First-principles data

SrB2S4 in P2/m / HSE06 / computed largest gap near E_F: 3.488 eV / computed energy gap between occupied and unoccupied states: 3.488 eV
Y6Sb2AsTe3 in P-1, neutral Te vacancy (site 2 of 2), pure-element reservoirs, 36-atom supercell / PBEsol / ΔE_f: 3.71 eV
MgMo2Si2 in P4/mbm, W-on-Mo substitution, 1 out of 12 / r2SCAN+SOC / density of states within about 0.4 eV of the Fermi energy: 0.190 states/eV per atom
ilmenite-type MgGeO3, P-on-O substitution, 1 out of 24 / LDA / total spin moment per cell: 1 Bohr magnetons / largest single-site spin moment (m_max): 0.581 Bohr magnetons